Simulation summary

BaSrCo4O8 (P-3, #147), uniaxially strained by -3% along [0001]; PBEsol; lattice parameter a: 5.310 Å; cell parameter along the c axis: 7.877 Å; ρ: 5.082 g/cm3; avg. NN distance r_NN: 1.928 Å; minimum first-shell distance around Sr: 2.453 Å; maximum first-shell Sr–neighbour separation r_max: 2.453 Å
Pb4SrTe5 (R-3m); r²SCAN; lattice parameter a: 4.650 Å; cell parameter along the c axis: 57.01 Å; ρ: 7.254 g/cm3; avg. NN distance r_NN: 3.283 Å; minimum first-shell distance around Sr: 3.335 Å; maximum first-shell Sr–neighbour separation r_max: 3.335 Å
Pb5CdSe3Te3 (P3m1, #156); HSE06; lattice parameter a: 4.426 Å; cell parameter along the c axis: 21.67 Å; ρ: 7.985 g/cm3; avg. NN distance r_NN: 3.097 Å
CdSnO2 (Pmm2, #25), 4 GPa; r2SCAN+D3(BJ); lattice parameter a: 3.773 Å; b lattice parameter: 11.01 Å; cell parameter along the c axis: 4.511 Å; ρ: 6.995 g/cm3; avg. NN distance r_NN: 2.140 Å; minimum first-shell distance around O: 2.119 Å
Ge4SeTe3 (Pmc21, #26); r2SCAN+rVV10; lattice parameter a: 8.250 Å; b lattice parameter: 4.250 Å; cell parameter along the c axis: 12.00 Å; ρ: 5.937 g/cm3; avg. NN distance r_NN: 2.697 Å; minimum first-shell distance around Se: 2.562 Å
SrAg4Zn (P-6m2, #187), under biaxial strain of +2% in the (0001) plane; r²SCAN; lattice parameter a: 5.879 Å; cell parameter along the c axis: 4.327 Å; ρ: 7.494 g/cm3; avg. NN distance r_NN: 2.845 Å; minimum first-shell distance around Zn: 2.726 Å; maximum first-shell Zn–neighbour separation r_max: 2.726 Å
SiSe2 (P-3m1, #164), under biaxial strain of +0.75% in the (0001) plane; HSE06+D3; lattice parameter a: 3.484 Å; cell parameter along the c axis: 6.234 Å; ρ: 4.714 g/cm3; avg. NN distance r_NN: 2.453 Å; minimum first-shell distance around Se: 2.453 Å; maximum first-shell Se–neighbour separation r_max: 2.453 Å; vs experimental value: unstrained SiSe2 (Ibam): density = 3.65 g/cm³
KSbI4 (C2/m, #12); HSE06+D3; lattice parameter a: 14.07 Å; b lattice parameter: 4.462 Å; cell parameter along the c axis: 8.704 Å; ρ: 4.178 g/cm3; avg. NN distance r_NN: 3.098 Å; β (conventional cell): 103.5 deg